Simulation summary

We ran r2SCAN on Ru2Ge3 [P-4c2] and found that its formation energy per atom is -0.3 eV per atom.
We ran optB86b-vdW on a (001)-oriented surface of CrAl2 intermetallic [I41/amd, No. 141] (d_slab = 17.3 Å) (remark: doubtful: it includes the strain energy of another functional's geometry) and found that its surface formation energy is 1.9 J m-2.
We ran mBEEF on Zn substituting for Ga (Zn_Ga) in In3GaP2Sb2 [P1, No. 1] (1/4 substitution) (remark: doubtful: it includes the strain energy of another functional's geometry) and found that its ΔE_sub is 0.3 eV.
We ran HSE06 on Nb substituting for Ru (Nb_Ru) in ruthenium boride RuB2 [Pmmn, No. 59] (1/8 substitution) and found that its ΔE_sub is -0.1 eV.
When Co substituting for Ge (Co_Ge) in L12 Ni3Ge (1/8 substitution) is calculated with r2SCAN, the density of electronic states g(E) within roughly 0.4 eV on either side of the Fermi level is 0.684 states/eV per atom, the degree of spin polarisation around EF is -41.02 %, the total spin moment ms of the cell is 6.946 μB and the maximum local spin moment is 2.291 μB.
When Cs2Rb2AgAu3S2Se2 [P1, No. 1] is calculated with HSE06 (remark: doubtful: the cells may differ in a second way, such as a distortion that only some of them made, so their differences needn't come from the stated change), the CBM effective mass is 0.43 m_e.
When a neutral vacancy on the I sublattice (V_I) (site 2 of 2) in a sheet of zirconium iodide ZrI2 (36 atoms/cell) is calculated with sX-LDA (remark: doubtful), the electron affinity χ is 3.9 eV.
We ran r2SCAN on a neutral vacancy on the Zn sublattice (V_Zn) (site 2 of 3) in cadmium zinc oxide CdZn5O6 [C222, No. 21] (24 atoms/cell) and found that its total spin moment ms of the cell is 1.999 μB and its maximum local spin moment is 0.402 μB.
When the (11-20) surface of Zr2Nb2C3 [R-3m] (6.4 Å film) is calculated with HSE06, the workfunction is 3.2 eV.
We ran LDA on Bi substituting for S (Bi_S) (site 4 of 4) in 6R-TaS2 [R3m, No. 160] (1/16 substitution) and found that its density of electronic states g(E) within roughly 0.4 eV on either side of the Fermi level is 0.530 states/eV per atom.
We ran HSE06 on the (110) surface of CoNiCu [P4mm] (6.9 Å film) and found that its workfunction is 4.2 eV.
We ran HSEsol on MgLaPd4In2 intermetallic [R-3m, No. 166] and found that its theoretical bandgap is 0.0 eV.